At the PBEsol+SOC level, NiC2N2SeS [Cm, no. 8] (up-up-down spin configuration) (remark: doubtful) shows an energy relative to the parallel start of 9.411 meV per Ni atom.